Computed values

formula & case & method & remark & result \\
\hline
Ir(111), with a quarter layer of O in fcc hollows (2×2) & surface Ir atom (bonded to O and 9 Ir, and to C of the adsorbate; 1.0 Å below the adsorbate-free surface's top heavy atom) beside reacted CoCp(CO)2 (split into C6H5CoO (on Ir) and CO (on Ir)), coverage 0.98 per nm² & RPBE ΔSCF on r2SCAN+rVV10 geometries & its lab check passed, but had no case like this; other products may be lower & binding energy E$_{b}$ of the iridium 4f7/2 level with respect to the Fermi energy after calibration to one experimental line 60.93 eV; Ir 4f7/2 CLS relative to the substrate component 0.13 eV \\
an O vacancy with added S near the interface of amorphous HfO2 on amorphous InGa3Zn2O8 & 0.7 Å into the amorphous InGa3Zn2O8 from interface 1 & hybrid DFT (HSE06) & one site in one model; includes a wider rearrangement of the stack; not checked against measurements & energy released on binding a free S atom, with the defect in charge state +1 both before and after 3.36 eV; energy released on binding a free S atom, with the defect in charge state 0 both before and after 4.17 eV \\
a-In–Ga–Zn–O with cation ratio In:Ga:Zn = 1:1:2 & O atom (bonded to 1 Ga and 3 Zn; 3.88 Å from the defect) at an O vacancy (charge 0; the missing O was bonded to 1 Ga and 3 Zn; nearest metals Ga at 1.4 Å, Zn at 1.7 Å, Zn at 2.0 Å, Zn at 2.2 Å and In at 2.9 Å) & HSE06 on r2SCAN geometries & such values missed their lab check; a learned potential made the glass & C_Q(¹⁷O) -2.79 MHz \\
clean amorphous InGaZnO$_{4}$ surface & surface Zn atom (bonded to 2 O, and to Ru of the adsorbate; 0.9 Å below the adsorbate-free surface's top heavy atom) beside intact adsorbed Ru(EtCp)2, adsorbed at an areal density of 0.86/nm² & PBEsol ΔSCF on r2SCAN+rVV10 geometries & its lab check passed, but had no case like this; one small patch, and a learned potential made the glass; a bond of the surface opens & Zn 2p3/2 CLS relative to the substrate component 0.46 eV \\
gaseous MoF3 & name: molybdenum trifluoride & ωB97X-D3(BJ) & - & center–ligand internuclear distance R(Mo–F) 1.857 Å; F–Mo–F valence angle 120 deg \\
aq. reaction producing SiH$_{3}$(NH$_{2}$) + Si(OH)$_{3}$(OOH) from H$_{2}$O$_{2}$ + Si(OH)$_{3}$(NHSiH$_{3}$) & 1 M undissociated species in pure water, implicit solvent only & ωB97M-V/C-PCM//B3LYP-D4 & checked against only a few measurements & Δ$_{r}$G(25 °C) -18.7 kJ/mol \\
gaseous GeOBr2 & name: dibromooxogermanium & ωB97M-V//ωB97X-D3(BJ) & - & cation relaxation energy (E$_{relaxed}$ − E$_{neutral}$ geometry) -0.49 eV; energy change on structural relaxation of the anion after vertical electron attachment -1.34 eV \\
reaction Ti(N(CH3)2)4(g) + 3/2 [AlI3]2(g) + 5/2 H2(g) → Al3Ti(s) + 4 CH3NCH2(g) + 9 HI(g) & - & CCSD(T) with measured sublimation enthalpies and rev-vdW-DF2's formation energy of the solid & - & enthalpy of reaction at 298 K 14.47 eV \\
gas-phase dissociation SiF3(NMe2)⁺ → SiF3⁺ + NMe2 & - & ωB97M-V//ωB97X-D3(BJ) & not checked against measurements & dissociation energy at 0 K 4.64 eV \\
OH-covered a-SiO$_{2}$ with 4.1 OH sites per nm² & reaction O-H* + SiH2Me2 → O-SiHMe2* + H2 (first ligand exchange), simulation cell of area 1.45 nm² & transition-state theory on r2SCAN+rVV10 & this method missed its lab check on barriers; one patch of a glass that a learned potential made & lg(r/s⁻¹) per vacant site for reaction from the gas phase at 100 °C and 1 Torr -10.2; lg(r/s⁻¹) per vacant site for reaction from the gas phase at 200 °C and 1 Torr -7.8; lg(r/s⁻¹) per vacant site for reaction from the gas phase at 300 °C and 1 Torr -6.2; lg(r/s⁻¹) per vacant site for reaction from the gas phase at 400 °C and 1 Torr -5.0; decadic logarithm of the unimolecular rate constant (s⁻¹) for reaction of the adsorbed complex at 100 °C -6.7; decadic logarithm of the unimolecular rate constant (s⁻¹) for reaction of the adsorbed complex at 200 °C -2.7 \\
OH adsorbed on diamond(100)-(2×1), with one H on each dimer atom & coverage 0.99 per nm², reacted: OH2 (with H from the surface, unbound) & r2SCAN+rVV10 & - & adsorbate Bader charge (all original atoms) -0.61 e; adsorption-induced vacuum level shift 0.33 eV; unsigned net spin moment of the adsorbate by Hirshfeld population analysis 0.06 μ_B \\
Cu (111), bare & reaction Ru(tmm)(CO)3 → Ru(tmm)(CO)2* + CO* (Ru(tmm)(CO)3 = tricarbonyl(trimethylenemethane)ruthenium) at a full inhibitor layer of benzotriazole (bound by benzotriazole → C6H4N3* + ½ H2; 4.7 per nm²), less one molecule per cell,, supercell area of 1.48 nm² & optB88-vdW//r2SCAN+rVV10 & not checked against measurements; the inhibitors move aside, over an unknown barrier & energy of the transition state with respect to the separated reactants 1.78 eV; E$_{TS}$ − E$_{IS}$, with the adsorbed state as initial state (IS) 2.52 eV; change in transition-state energy on inhibition, inhibited minus uninhibited, most favourable site on each surface 1.82 eV; reaction energy to the adsorbed products, relative to the separated reactants 1.74 eV \\